DFT results

1. Zr$_4$Co$_{24}$GaSi$_{13}$ (P-6): HSE06 calculated E$_{LUMO}$ − E$_{HOMO}$ 0.000 eV